Calculated properties

We ran PET-OMAD-S (machine-learned potential) on Au3Cu (Pm-3m) (+1% uniaxial strain along [001]) (remark: without LO-TO splitting) and found that its highest zone-center phonon is 164 cm⁻¹.